Computed values

Within r2SCAN+rVV10, Na3Sb2Te3 (R3) (non-spin-polarized) is found to have an energy of formation of -0.55 eV/atom.
ScB4 (P4/mbm) was studied in DFT (r2SCAN), where its density equals 3.12 g/cm³, its energy above competing phases equals 24 meV/atom, its cohesive energy equals 6.29 eV/atom and its states at Fermi level equals 0.11 per eV per atom.
Within DFT (r2SCAN), Cs2Sb2O5 (P4/nmm) is found to have an energy of formation of -1.51 eV/atom.
NaLiCo2N2 (P-4m2) was studied in DFT (r2SCAN), where its energy of formation equals -0.08 eV/atom.